First-principles data

According to LDA, GaAlAs2 in Ima2 (remark: doubtful: it includes the strain energy of another functional's geometry) has a total energy with respect to the R3m-ordered phase of 0.462 meV atom⁻¹.
At the PBEsol level, tetragonal ordered InP0.5As0.5 in P-4m2 shows a total energy with respect to the R3m-ordered phase of -1.273 meV atom⁻¹.
According to PBE, orthorhombic ordered ZnS0.5Se0.5 in Ima2 has a total energy with respect to the R3m-ordered phase of -1.238 meV atom⁻¹.